## Nb (niobium) (space group No. 229), substitutional-interstitial Ti-O pair (Ti on the Nb site), supercell with 108 lattice sites
RPBE on rescaled r²SCAN geometries results
remark: not checked against measurements; only an order of magnitude, with no vibrational entropy
common logarithm of the equilibrium pair formation constant at 100 °C (pairs over the product of unbound solutes, each normalised per host atom, at infinite dilution): 6.8
common logarithm of the equilibrium pair formation constant at 400 °C (pairs over the product of unbound solutes, each normalised per host atom, at infinite dilution): 3.9

## Al (aluminum) (space group No. 225), Ru_Al–Ru_Al defect pair, supercell with 108 lattice sites
RPBE on rescaled r²SCAN geometries results
remark: not checked against measurements; the interaction reaches far, so further shells and periodic images may matter; may not be converged with the k-mesh; only an order of magnitude, with no vibrational entropy
common logarithm of the equilibrium pair formation constant at 100 °C (pairs over the product of unbound solutes, each normalised per host atom, at infinite dilution): 2.2
common logarithm of the equilibrium pair formation constant at 400 °C (pairs over the product of unbound solutes, each normalised per host atom, at infinite dilution): 1.8

## RuAl (ruthenium aluminide) (space group No. 221), substitutional-interstitial Cu-O pair (Cu on the Ru site), CsCl-type structure, 108-site supercell
r²SCAN results
remark: not checked against measurements; the interaction reaches far, so further shells and periodic images may matter; only an order of magnitude, with no vibrational entropy
common logarithm of the equilibrium pair formation constant at 100 °C (pairs over the product of unbound solutes, each normalised per host atom, at infinite dilution): 1.8
common logarithm of the equilibrium pair formation constant at 400 °C (pairs over the product of unbound solutes, each normalised per host atom, at infinite dilution): 1.4